First-principles data

OH-terminated α-cristobalite SiO2(101) bearing 4.9 single Si–OH groups per square nanometer, surface O atom (bonded to H and Si, and to Al of the adsorbate; 0.1 Å below the adsorbate-free surface's top heavy atom) beside the adsorbed product of the step O-AlMe(OiPr)* + H → O-AlMe(OCMe2)* + H2 (earlier: AlMe2(OiPr) monomer binds at O-H and loses Me as CH4), areal coverage of 0.61 per square nanometer by HSE06 ΔSCF on r2SCAN+rVV10 geometries (remark: its lab check passed, but had no case like this; the product may have lower forms) -> O 1s core-level binding energy (CLBE, from the surface's pre-adsorption vacuum level, aligned to one measured peak) 540.00 eV, O 1s binding energy shift relative to the substrate peak 2.05 eV